Computed values

Compound; Symmetry; Case; Functional; Theoretical band gap [eV]
TiSi3C4; R3m; at 16 GPa; r2SCAN; 1.43